Computed values

Within hybrid DFT (HSE06), Mo3Cd [Pm-3n] is found to have a mean density of states in a window of roughly ±0.2 eV centred on EF of 0.488 states/eV per atom.